PBEsol (partly with r2SCAN force constants) + T-matrix and Boltzmann transport gives a substitutional O impurity at the P site in GaP (+1 charge state, 1 × 10²⁰ defects per cm³, excluding phonon scattering by free carriers) (remark: the same calculation in r2SCAN missed its lab check on dopants that give free carriers; the defect's scattering is probably a little low; rough, as an atom is too loosely held to be harmonic) a lattice thermal conductivity suppression (1 − κL/κL,0) at 300 K of 69 % and a defect contribution to the thermal resistivity at 300 K of 23 m K/kW.

r2SCAN + T-matrix and Boltzmann transport predicts that a substitutional Y impurity at the In site in InAs (electrically neutral, 1x10^20 defects/cc) (remark: this method missed its lab check; the host's gap nearly or wholly closes in this functional) has a lattice thermal conductivity suppression (1 − κL/κL,0) at 300 K of 44 % and a defect contribution to the thermal resistivity at 300 K of 32 m K/kW.